According to DFT (r2SCAN), the negative Frank partial dislocation in cubic ZnTe (zinc telluride) (F-43m) (partial with b = 1/3⟨111⟩ bounding a (111) stacking fault, ξ ∥ ⟨110⟩, lowest-energy core of those found, dipole supercell with cores 20 Å apart) (remark: not checked against measurements) has a shortest Zn–Te bond at the Te dislocation core of 2.54 Å, a maximum Zn–Te bond length at the Te core of 2.81 Å and a length of the Te-Te bond at the Te dislocation core of 2.85 Å.